Computed values

| Compound | Case | Method | Remark | Shortest Zr–O bond [Å] | Zr-O bond length (max) [Å] | Surface–adsorbate Zr–N bond length [Å] |
|---|---|---|---|---|---|---|
| OH-terminated m-ZrO₂(001) (7.5 bridging OH nm⁻²) | surface Zr atom (bonded to 6 O, and to N of the adsorbate; 1.0 Å below the adsorbate-free surface's top heavy atom) beside the adsorbed product of the step O-H* + Ta(NtBu)(NEt2)3 → O-Ta(NtBu)(NEt2)2* + HNEt2, 0.93 nm⁻² coverage | r²SCAN+rVV10 | the product may have lower forms | 2.01 | 2.47 | 2.63 |